h-ScN / DFT (PBEsol) / shear modulus (Hill average) 70.96 GPa / Young's modulus (Hill average) 187.1 GPa / Poisson's ratio (Hill average) 0.318